DFT results

Crystal; Space group; Case; Method; Remark; Result
GaN; -; Fe replacing Ga next to In replacing Ga, charge 0, spin 5/2, about Cs symmetry, nucleus: Ga with 4 N at 1.94 to 1.95 Å, 3.15 Å from the atom with the most spin, mean of 2 alike; hybrid DFT (HSE06); the isotropic part lacks core polarization; "principal ⁶⁹Ga hyperfine value (smallest in size) 5.02 MHz; principal ⁶⁹Ga hyperfine value (middle in size) 5.78 MHz; principal ⁶⁹Ga hyperfine value (largest in size) 8.26 MHz"
CdTe; -; Ru replacing Cd, overall spin moment 3 μB when the defect charge is +1, 4 μB when it is 0, metastable arrangement when it is +1; HISS; "a lower electronic state was found; one charge would lose its carrier to a band; such values missed their lab check"; "vertical emission energy if radiative (electron capture at charge +1) 1.61 eV; vertical photoionization energy (hole release from charge +1) 0.23 eV"
amorphous In-Ga-Zn oxide (In:Ga:Zn = 2:1:3); -; "O atom (bonded to 1 In and 3 Zn; 3.49 Å from the defect) at interstitial H (charge +1; as a hydroxyl; nearest metals In at 2.5 Å, Zn at 2.6 Å, In at 2.6 Å, Zn at 2.7 Å and Zn at 2.8 Å)"; DFT (r2SCAN); "such values missed their lab check; a learned potential made the glass"; "quadrupole coupling C_Q of ¹⁷O 2.24 MHz; field-gradient asymmetry η 0.09"
(001)-oriented polar orthorhombic HfO2 (space group Pca2_1) between short-circuited titanium-terminated TiN(111) electrodes; -; 8 cation planes thick, rock-salt TiN strained to fit the film, abrupt single-domain model, polarization counted from cubic fluorite, with 1 O added for each outermost cation at its top interface; r2SCAN+rVV10; "not checked against measurements; such voltages were far off in lab checks, mostly with the wrong sign"; built-in voltage (top electron barrier minus bottom, at zero displacement field) -0.03 V
hydroxylated α-Al2O3(0001) surface with 15.3 bridging OH groups per nm²; -; "C atom (in C8H17Cu2N2; bonded to H, N and 2 C; one of 2 alike) of the adsorbed product of the step O-H* + [Cu(iPr-amd)]2 → O-Cu2(iPr-amd)* + HiPr-amd (iPr-amd = N,N'-diisopropylacetamidinato), coverage 0.73 × 10¹⁴ cm⁻²"; PBEsol ΔSCF on r2SCAN+rVV10 geometries; "not checked against measurements; the product may have lower forms"; core-level C 1s binding-energy shift (relative to C bonded to H, N and 2 C in gaseous [Cu(iPr-amd)]2) -0.56 eV
MoBr on Br-precovered Mo(110) (6.2 Br/nm²); -; supercell area of 1.12 nm²; rev-vdW-DF2; "this method missed its lab check on clean surfaces; an adsorbed state may be short-lived"; "formation energy (against Mo(s), HBr(g) and H2(g)) -0.13 eV; change in adsorption energy from the clean surface (positive if weaker) 0.81 eV"
a-In-Ga-O (cation ratio In:Ga = 1:2); -; "In atom (bonded to 6 O; 4.00 Å from the defect) at an O vacancy holding one H (charge -1; as H on metal; the missing O was bonded to 1 In and 2 Ga; nearest metals Ga at 1.7 Å, Ga at 1.9 Å, In at 2.2 Å, In at 3.2 Å and Ga at 3.5 Å)"; DFT (r2SCAN); "such values missed their lab check, which had only other elements; a learned potential made the glass; the structure isn't a minimum in HSE06; metals trap two of the electrons, and in HSE06 such forms are almost never as stable as charge +1"; "quadrupole coupling C_Q of ¹¹⁵In 121 MHz; field-gradient asymmetry η 0.88"
Zr; P63/mmc; K migration by the vacancy mechanism, on Zr's site, paired with a vacancy of Zr; DFT (r2SCAN); this method missed its lab check on differences between solutes; "activation energy of diffusion with equilibrium vacancies 2.67 eV; activation energy of diffusion at a fixed vacancy concentration 0.37 eV"
indium substituting for hafnium near the interface of amorphous HfO2 on amorphous In3GaZn2O8; -; interface 1, depth 1.2 Å into a-HfO2, 6 oxygen neighbors; hybrid DFT (HSE06); "one site in one model; one charge is only metastable; the glass itself may hold the carrier; this method missed its lab check"; "transition level above valence band of amorphous In3GaZn2O8 (0/-1) -0.26 eV; transition level below conduction band of amorphous In3GaZn2O8 (0/-1) 2.52 eV; transition level above valence band of amorphous HfO2 (0/-1) 0.17 eV; transition level below conduction band of amorphous HfO2 (0/-1) 5.39 eV"
a-In-Ga-O (cation ratio In:Ga = 2:1); -; "In atom (with a share of the trapped electrons; neighbours O at 2.14, 2.24 and 2.30 Å; H at 2.10 Å; nearest metal Ga at 2.62 Å; 1.52 Å from the defect) at an O vacancy holding one H (charge -1; as H on metal; the missing O was bonded to 1 In and 2 Ga; nearest metals In at 1.5 Å, Ga at 2.1 Å, Ga at 2.1 Å, In at 3.2 Å and Ga at 3.4 Å)"; LAK ΔSCF on r2SCAN geometries; "not checked against measurements; a learned potential made the glass; the structure isn't a minimum in HSE06; it may ionize in a larger cell; metals trap two of the electrons, and in HSE06 such forms are almost never as stable as charge +1; without the cell's charged background, about 0.2 eV higher per unit of positive charge"; core-level In 3d binding-energy shift (relative to its element's mean in the defect-free film) -0.27 eV
Ti; No. 194; Rh in solid solution; DFT (r2SCAN); this method missed its lab check; equilibrium activation energy of diffusion as an interstitial, from its most stable site 1.70 eV
MgO; -; Ge replacing Mg, μ_tot(q = +1) = 1 μB, μ_tot(q = 0) = 0 μB; DD-r2SCAN; "one charge is never the lowest (negative U); such values missed their lab check"; "relaxation energy (charge +1, from the geometry of charge 0) 1.66 eV; Huang Rhys factor (charge +1, from the geometry of charge 0) 26; effective phonon energy (charge +1, along the +1/0 configuration coordinate) 59 meV; relaxation energy (charge 0, from the geometry of charge +1) 1.78 eV; Huang Rhys factor (charge 0, from the geometry of charge +1) 29; effective phonon energy (charge 0, along the +1/0 configuration coordinate) 56 meV"
pristine β-Ga2O3(010); -; "etch step *GaF + HF(g) → *GaF-F + H (on 1 O), where F is shared with Ga (HF splitting its H-F bond; once the site has reacted with 1 HF), cell area 1.37 nm²"; r2SCAN+rVV10; "not checked against measurements; a barrierless path may exist; a higher saddle may lie on the way; a lower path may exist; a surface atom is also pulled from its site; the molecule first splits at other atoms; the saddle covers only a later part of the step; the saddle covers only part of the step; the surface is metastable, as it has a lower form"; reverse barrier 0.15 eV
TiN; No. 225; isolated 1.06 nm thick (100) slab, 5 atomic planes, ordered array of 5.6 Cl adatoms per nm² on the upper surface; DFT (r2SCAN); -; "height of Cl above the film's highest atom 2.25 Å; shortest distance from adsorbed Cl to Ti 2.25 Å"
monoclinic HfO2(001) on amorphous SiO2; -; "Hf atom (bonded to 6 O at 2.02 to 2.39 Å and 1 N at 2.10 Å; bonded to the added N; 1.3 Å into the monoclinic HfO2 from the interface) at an O vacancy with added N (charge -1; 0.3 Å into the monoclinic HfO2 from the interface) in a stack"; HSE06 ΔSCF; "atoms' shifts narrowly missed their lab check; one small model of the interface; the frozen core made Hf's shifts 21% too large in test molecules"; core-level Hf 4f binding-energy shift (relative to the same atom without the defect) -0.91 eV
gas-phase reaction Mo(CH3O)F5 + CH3OH → Mo(CH3O)2F4 + HF; -; -; r2SCAN-D4//ωB97X-D3(BJ); the same calculation in ωB97M-V missed its lab check on transition metals' reaction enthalpies; reaction enthalpy at 298 K -22.6 kJ/mol